Computed values

Formula	Symmetry	Case	Theory	Remark	Result	lab value
trigonal Zr6N	P-31m	[11-20] axis strained uniaxially by -1%	DFT (PBEsol)	-	density of states within about 0.2 eV of the Fermi energy 0.924 states/eV per atom; strain energy 0.967 meV per atom; σ (uniaxial, tension positive) -1.444 GPa	-
TaZnGa2	P4/mmm	on the lattice of TaZnAl2	MS2	-	density of states within about 0.2 eV of the Fermi energy 0.491 states/eV per atom	-
orthorhombic Co3In2B2	Cmmm	-	r2SCAN meta-GGA	-	density of states within about 0.2 eV of the Fermi energy 0.305 states/eV per atom; degree of spin polarisation around E_F -16.27 %; largest single-site spin moment (m_max) 1.207 μB	-
L12 Fe3Pt	-	+1% biaxial strain parallel to (111)	LAK	-	density of states within about 0.2 eV of the Fermi energy 0.616 states/eV per atom; mean Fermi speed 3.829 10⁵ m/s; degree of spin polarisation around E_F -69.84 %; largest single-site spin moment (m_max) 3.122 μB	unstrained Fe3Pt (ordered fcc, Pm-3m): ordered moment = 2.7 μB (for Fe)
monoclinic Mg3Y4Co2	P2/m	-	r2SCAN meta-GGA	-	density of states within about 0.2 eV of the Fermi energy 0.787 states/eV per atom	-
monoclinic HfTi2CrC4	C2/m	-	r2SCAN meta-GGA	-	density of states within about 0.2 eV of the Fermi energy 0.279 states/eV per atom; degree of spin polarisation around E_F 53.50 %; largest single-site spin moment (m_max) 1.986 μB	-
YSn2	Cmcm	+1.2% biaxial strain in the (001) plane	MVS	-	density of states within about 0.2 eV of the Fermi energy 0.397 states/eV per atom	-
cubic Li2RhGa	F-43m	-	N12	-	density of states within about 0.2 eV of the Fermi energy 0.335 states/eV per atom; mean Fermi speed 7.709 10⁵ m/s	-
V7Mo2	C2/m	at 6 GPa	r2SCAN meta-GGA	-	density of states within about 0.2 eV of the Fermi energy 1.267 states/eV per atom	-
cubic LaCo2	Fd-3m	spin polarization neglected	DFT-LDA	-	density of states within about 0.2 eV of the Fermi energy 1.414 states/eV per atom	-
NpPSe	P4/nmm	-	WC	-	density of states within about 0.2 eV of the Fermi energy 1.973 states/eV per atom; degree of spin polarisation around E_F 89.52 %; largest single-site spin moment (m_max) 3.266 μB	-
tetragonal BaMg2Au2	I4/mmm	+1.5% [001] uniaxial strain, lateral dimensions fixed	DFT (PBEsol)	-	density of states within about 0.2 eV of the Fermi energy 0.479 states/eV per atom; strain energy 1.073 meV per atom; σ (uniaxial, tension positive) 1.097 GPa	-
orthorhombic Rh2Ni7	Fmmm	-	DFT (PBEsol)	-	density of states within about 0.2 eV of the Fermi energy 1.457 states/eV per atom; degree of spin polarisation around E_F -54.08 %; largest single-site spin moment (m_max) 0.747 μB	-
SrMnSi	P4/nmm	-	HISS	-	density of states within about 0.2 eV of the Fermi energy 0.295 states/eV per atom; degree of spin polarisation around E_F 27.78 %; largest single-site spin moment (m_max) 3.909 μB	-
W3Pb	Pm-3n	-	HSE06 hybrid DFT	-	density of states within about 0.2 eV of the Fermi energy 0.432 states/eV per atom	-
CrFe4Rh	F-43m	+2.25% biaxial strain in the (001) plane, other dimensions held	DFT (PBEsol)	doubtful	density of states within about 0.2 eV of the Fermi energy 0.845 states/eV per atom; degree of spin polarisation around E_F 10.43 %; largest single-site spin moment (m_max) 2.461 μB; magneto-crystalline anisotropy energy per atom (positive values indicate an easy axis) -0.019 meV per atom; magnetocrystalline anisotropy energy density (positive for an easy axis) -0.249 MJ/m³; orbital magnetic moment of the most magnetic element 0.008 μB	-
monoclinic NbSn2Se6	C2/m	constrained to the NbSn2S6 lattice	HSE06+D3(BJ)	-	density of states within about 0.2 eV of the Fermi energy 0.110 states/eV per atom	-
trigonal Co3CuIn2	P3m1	-	DFT (PBEsol)	-	density of states within about 0.2 eV of the Fermi energy 1.099 states/eV per atom; degree of spin polarisation around E_F -65.61 %; largest single-site spin moment (m_max) 1.635 μB	-
IrB2	Pmmn	-	DFT (PBEsol)	-	density of states within about 0.2 eV of the Fermi energy 0.271 states/eV per atom	-
tetragonal FePt2Ga	I4/mmm	-	DFT (PBEsol)	-	density of states within about 0.2 eV of the Fermi energy 0.812 states/eV per atom; mean Fermi speed 2.972 10⁵ m/s; degree of spin polarisation around E_F -69.57 %; shear modulus (VRH average) 71.94 GPa; Young's modulus E in the Hill approximation 194.5 GPa; C11 290.8 GPa	-
tetragonal CrPt5	P4/mmm	+0.5% biaxial strain parallel to (001)	r2SCAN meta-GGA	doubtful: the run may have ended in a false, metastable or unconverged electronic or spin state	density of states within about 0.2 eV of the Fermi energy 1.213 states/eV per atom; largest single-site spin moment (m_max) 0.006 μB	-
UCo5Si3	P4/mmm	-	DFT (PBEsol)	doubtful	density of states within about 0.2 eV of the Fermi energy 1.870 states/eV per atom; degree of spin polarisation around E_F -1.39 %	-
tetragonal Hf3Ni4	I4/mmm	constrained to the Ti3Ni4 lattice	HSE06 hybrid DFT	-	density of states within about 0.2 eV of the Fermi energy 0.408 states/eV per atom	-
rhombohedral Mg3La4Sn	R-3m	constrained to the Mg3Y4Sn lattice	N12-SX	-	density of states within about 0.2 eV of the Fermi energy 0.610 states/eV per atom	-
tetragonal BaZnCd6	P4/mmm	-1% biaxial strain parallel to (110)	HSE06 hybrid DFT	-	density of states within about 0.2 eV of the Fermi energy 0.435 states/eV per atom; strain energy 1.354 meV per atom; average in-plane stress (tensile positive) -0.736 GPa	-
Co4Pd	I4/mmm	-	rev-vdW-DF2	-	density of states within about 0.2 eV of the Fermi energy 1.095 states/eV per atom; degree of spin polarisation around E_F -70.22 %; largest single-site spin moment (m_max) 1.706 μB	-
tetragonal CsAuF4	P4/mmm	-	DFT (PBEsol)	-	density of states within about 0.2 eV of the Fermi energy 0.162 states/eV per atom	-
monoclinic NiMn2S4	C2/m	-	DFT-LDA	not the ground state	density of states within about 0.2 eV of the Fermi energy 0.768 states/eV per atom; degree of spin polarisation around E_F -10.19 %; largest single-site spin moment (m_max) 0.756 μB	-
TaRuFe2	P4/mmm	-	MS1	-	density of states within about 0.2 eV of the Fermi energy 0.536 states/eV per atom; mean Fermi speed 4.512 10⁵ m/s; degree of spin polarisation around E_F -46.66 %; largest single-site spin moment (m_max) 1.334 μB	-
Bi-IV	Cmce	[001] axis strained uniaxially by +4.5%	HSE06 hybrid DFT	doubtful	density of states within about 0.2 eV of the Fermi energy 0.498 states/eV per atom; strain energy 6.748 meV per atom	-
tetragonal Fe4Rh5Zn	P4/mmm	-	LAK	-	density of states within about 0.2 eV of the Fermi energy 0.417 states/eV per atom; degree of spin polarisation around E_F -64.21 %; largest single-site spin moment (m_max) 3.453 μB	-
Ru2Co2Cu2AlGa	P4mm	-	HSE06 hybrid DFT	-	density of states within about 0.2 eV of the Fermi energy 0.365 states/eV per atom; degree of spin polarisation around E_F -44.56 %; largest single-site spin moment (m_max) 1.796 μB	-